Formula  Symmetry  Functional  Remark  Energy of mixing from TaCr2 and NbCr2 in the P63/mmc structure [meV/atom]
TaNbCr4  P63mc  optB88-vdW  doubtful: it includes the strain energy of another functional's geometry  -0.169